Computed values

crystal, symmetry, functional, electronic density of states near the Fermi level (within about 0.4 eV) [states/eV per atom], spin polarisation of the electronic states near the Fermi level [%], maximum spin magnetic moment on a single atom [Bohr magnetons]
AuCo2Zr3, No. 123, N12, 1.118, -0.44, 0.059